Calculated properties

With r²SCAN, we obtain for Na_Ga in β-gallia (C2/m, monoclinic) (6-fold O-coordinated Ga site, mean distance 2.00 Å, total magnetic moment 1 μB for q = -1 and 0 μB for q = -2) (remark: the host also self-traps holes; such barriers missed their lab check, and real ones can be far lower) a non-radiative hole-capture barrier by Marcus theory, starting from charge state -2 of 0.03 eV.

Calculations on the Te_Si–Bi_Si center in Si (elemental silicon) (total magnetization (μB): 0 for q = +3, 1 for q = +2) with DD-r2SCAN (remark: one charge is never the lowest (negative U); the pair isn't bound at some charges; other motions may carry the capture; such barriers missed their lab check, and real ones can be far lower) yield a Marcus electron-capture barrier, q = +3 of 1.19 eV.

With HISS, we obtain for Hf on Al's site next to interstitial H in α-Al2O3 (R-3c) (net spin 0 μB at charge 0 and 1 μB at charge -1) (remark: such barriers missed their lab check, and real ones can be far lower) a Marcus electron-capture barrier, q = 0 of 0.00 eV.

With HISS, we obtain for Pd_Zr in monoclinic zirconium oxide (total magnetization (μB): 0 for q = -2, 1 for q = -3) (remark: the host also self-traps holes; such barriers missed their lab check, and real ones can be far lower) a non-radiative hole-capture barrier by Marcus theory, starting from charge state -3 of 1.87 eV.

With HISS, we obtain for the H_i–C_O center in ordered Hf0.5Zr0.5O2 (Pc, monoclinic) (O position, neighbour shell 1 Hf + 2 Zr averaging 2.11 Å, spin moment 0 μB at q = +1, 1 μB at q = 0) (remark: a lower electronic state was found; one charge is never the lowest (negative U); the carrier changes its orbital on the way; one vibration describes it poorly; other motions may carry the capture; the host also self-traps holes; from an extrapolated curve; such barriers missed their lab check, and real ones can be far lower) a non-radiative hole-capture barrier by Marcus theory, starting from charge state 0 of 0.03 eV.

Calculations on the H_i–O_As center in GaAs (gallium(III) arsenide) (total spin moment of 1 μB in the +1 charge state and 0 μB in the 0 charge state, with a metastable structure in the 0 charge state) with HSE (remark: one charge is never the lowest (negative U); it has rearranged away from the named sites; one vibration describes it poorly; from an extrapolated curve; such barriers missed their lab check, and real ones can be far lower) yield a Marcus electron-capture barrier, q = +1 of 0.01 eV, a classical barrier for hole capture at charge state 0 (configuration-coordinate diagram) of 0.10 eV and a non-radiative hole-capture barrier by Marcus theory, starting from charge state 0 of 0.02 eV.

Calculations on V_Ti in rutile (titania) (total spin moment of 1 μB in the -1 charge state and 0 μB in the -2 charge state, with a metastable structure in the -2 charge state) with DD-r2SCAN (remark: one charge is never the lowest (negative U); depends on the cell's size; the host also self-traps holes; such barriers missed their lab check, and real ones can be far lower) yield a non-radiative hole-capture barrier by Marcus theory, starting from charge state -2 of 0.01 eV.

Calculations on N_i in AlN (aluminium nitride) (total magnetization (μB): 0 for q = +3, 1 for q = +2) with HSE (remark: the carrier changes its orbital on the way; such barriers missed their lab check, and real ones can be far lower) yield a non-radiative hole-capture barrier by Marcus theory, starting from charge state +2 of 0.28 eV.

With HISS, we obtain for O_C in diamond (carbon) (total magnetization (μB): 1 for q = +1, 0 for q = 0) (remark: the spin is unsure; may be a broken-symmetry spin state; other motions may carry the capture; the carrier changes its orbital on the way; such barriers missed their lab check, and real ones can be far lower) a non-radiative hole-capture barrier by Marcus theory, starting from charge state 0 of 0.34 eV.

Calculations on the V_Si–Sn_Si center in α-quartz silicon dioxide (P3221, trigonal) (total magnetization (μB): 0 for q = -2, 1 for q = -3) with HSE (remark: the same atoms are lower as another defect; a lower electronic state was found; it has rearranged away from the named sites; one charge is never the lowest (negative U); an unsure charge correction; other motions may carry the capture; one vibration describes it poorly; from an extrapolated curve; such barriers missed their lab check, and real ones can be far lower) yield a non-radiative hole-capture barrier by Marcus theory, starting from charge state -3 of 0.40 eV.

With r²SCAN, we obtain for Cr on B's site in cubic BAs (F-43m) (net spin 2 μB at charge +1 and 3 μB at charge 0) (remark: may be a broken-symmetry spin state; the carrier changes its orbital on the way; such barriers missed their lab check, and real ones can be far lower) a Marcus electron-capture barrier, q = +1 of 1.10 eV and a non-radiative hole-capture barrier by Marcus theory, starting from charge state 0 of 0.02 eV.

With HSE, we obtain for the F_C–C_Si center in 4H-carborundum (Si_h–C_k site pair, total magnetization 0 μ_B (q = +1) and 1 μ_B (q = 0)) (remark: may be a broken-symmetry spin state; other motions may carry the capture; the carrier changes its orbital on the way; one vibration describes it poorly; such barriers missed their lab check, and real ones can be far lower) a Marcus electron-capture barrier, q = +1 of 0.08 eV.